DFT results

| Crystal | System | Theory | Remark | Result |
|---|---|---|---|---|
| slab of Ge(110) whose top-layer atoms are each capped with one H | etch step (*Ge)(*GeH)Ge(OH)2 + H2O(g) + H2O(g) → (*GeH)Ge(OH)3 + *GeH + H2O(g) (H2O breaking the Ge-Ge back bond, with a second H2O as the proton's relay; once the site has reacted with 1 H2O), simulation box with 1.36 nm² in-plane area | r2SCAN+rVV10 | - | Δμ⊥ per cell (outward positive, post-step minus pre-step surface, any gas product gone) -0.11 e Å |
| bare Si(100), with buckled dimers (p(2×2)) | reaction AlMe2Cl → AlMeCl* + Me* (dissociative adsorption), 1.18 nm² cell | r2SCAN+rVV10 | - | change in the supercell dipole normal to the surface (positive outward), products adsorbed vs. before the step 0.28 e Å |
| hydroxylated β-Ga2O3(010), with 5.8 terminal OH and 5.8 bridging OH per nm² | reaction O-H* + SiCl4 → O-SiCl3* + HCl (first ligand exchange), 1.37 nm² cell | r2SCAN+rVV10 | - | outward dipole of the supercell after the reaction and removal of any gaseous by-product, minus that of the pre-reaction surface -0.41 e Å |
| fluorinated bixbyite Y2O3(111), with 9.3 F per nm² | etch step *YF3 + HF(g) → *YF3-F + H (on 1 O), where F is shared with Y (HF splitting its H-F bond), simulation box with 1.94 nm² in-plane area | r2SCAN+rVV10 | the surface has many forms, and lower ones may exist | Δμz per cell (TS − initial surface, z pointing out of the surface) -0.17 e Å; outward supercell dipole with surface-bound products minus that of the starting surface -0.15 e Å |